DFT results

PET-MAD-S 1.6 (machine-learned potential) gives monoclinic Cu2GeS3 ([001] axis strained by +1.6%, remaining dimensions unchanged) (remark: without LO-TO splitting) a highest zone-center phonon of 380 cm⁻¹.
r2SCAN gives Al3Ga2PAs4 (Imm2) (remark: without LO-TO splitting) a highest zone-center phonon of 426 cm⁻¹.
PBEsol gives K4CdBi2 (R-3m, no. 166) (remark: without LO-TO splitting) a highest zone-center phonon of 194 cm⁻¹.
PBEsol gives Ga3PSb2 (I-4m2, no. 119) (under 0.5 GPa) (remark: without LO-TO splitting) a highest zone-center phonon of 319 cm⁻¹.
r2SCAN predicts that Cs2K2ZnP2 (R-3m, no. 166) ((11-20)-plane biaxial strain: +1.5%) (remark: without LO-TO splitting) has a highest zone-center phonon of 405 cm⁻¹.
HSE12s gives CsOsF6 (R-3m) (remark: without LO-TO splitting) a highest zone-center phonon of 715 cm⁻¹.
HSE06+D3(BJ) gives LaBr2 (R3m) (remark: without LO-TO splitting) a highest zone-center phonon of 193 cm⁻¹.
HSE06 predicts that KRb3Pd2H4 (Amm2, no. 38) (-0.8% uniaxial deformation along [010]) (remark: without LO-TO splitting) has a highest zone-center phonon of 1643 cm⁻¹.
MACE-MPA-0 (machine-learned potential) gives 4H-Ag (P63/mmc, no. 194) (-2.4% uniaxial deformation along [11-20]) (remark: without LO-TO splitting) a highest zone-center phonon of 147 cm⁻¹.
r2SCAN predicts that LaRhSi (P4/nmm) (on the lattice of CaRhSi) (remark: without LO-TO splitting) has a highest zone-center phonon of 351 cm⁻¹.
PBEsol gives HgGeSe (P3m1, no. 156) (remark: without LO-TO splitting) a highest zone-center phonon of 177 cm⁻¹.
PET-OMat-S (machine-learned potential) predicts that Nb2WTaC4 (Cm, no. 8) (remark: without LO-TO splitting) has a highest zone-center phonon of 600 cm⁻¹.
PBEsol predicts that Mg2LaCu2 (I4/mmm) (remark: without LO-TO splitting) has a highest zone-center phonon of 305 cm⁻¹.
r2SCAN predicts that VMoF6 (R-3, no. 148) (+2.25% uniaxial deformation along [11-20]) (remark: without LO-TO splitting) has a highest zone-center phonon of 530 cm⁻¹.
HISS predicts that Ba2IrZnN (P4/mmm, no. 123) (+2% uniaxial deformation along [110]) (remark: without LO-TO splitting) has a highest zone-center phonon of 816 cm⁻¹.
SevenNet-0 (machine-learned potential) predicts that La4Ga2O (I4/mmm) (remark: without LO-TO splitting) has a highest zone-center phonon of 209 cm⁻¹.